DFT results

Compound  Space group  Case  Theory  Remark  Result
CsHgPuS3  Cmcm  -  r²SCAN+rVV10  -  field gradient Vzz (Hg) -26.1 ×10²¹ V/m²; field gradient's asymmetry (Hg) 0.14
Fe2RhSe4  C2/m  -  r²SCAN  With all its spins parallel, the crystal lies 35 meV per spin above this order in r2SCAN+rVV10, which is far more than in the model. So its spins don't follow the model, and none of these values can be relied on  Curie Weiss temperature 143 K
CoAu8  I4/mmm  -  r²SCAN  -  mean Bader charge (Co) 0.66 e; mean Bader charge (Au) -0.08 e
CuCrF6  R-3  at T = 600 K  r²SCAN+U  -  lattice thermal conductivity 6.3 W/(m K); isotopically pure lattice thermal conductivity 6.4 W/(m K); lattice thermal conductivity in 100 nm grains 5.4 W/(m K); lattice thermal diffusivity 1.8 mm²/s; isochoric heat capacity 3.54 MJ/(m³ K); heat capacity weighted anharmonic linewidth percent of frequency 4.3
B-phase vanadium dioxide  -  -  r²SCAN  -  spin wave stiffness 402 meV Å²; exchange stiffness 4.7 pJ/m
RbEu2I5  P21/c  -  r²SCAN+U  -  Curie temperature 1.6 K; mean field temperature 2.9 K; Curie Weiss temperature 2.9 K; magnon bandwidth 0.38 meV; spin wave stiffness 0.48 meV Å²; exchange stiffness 0.01 pJ/m
LaIrSi2  Cmcm  193Ir Mössbauer spectrum  r²SCAN  -  quadrupole splitting (Ir) 0.69 mm/s; field gradient Vzz (Ir) 3.91 ×10²¹ V/m²; field gradient's asymmetry (Ir) 0.96
BaGa2Si2O8  C2/c  La incorporated on the Ba sublattice, at the chemical potential limit most favorable to the defect  r²SCAN with HSE06 band edges  further charges may be stable  formation energy with Fermi level in mid gap 0.00 eV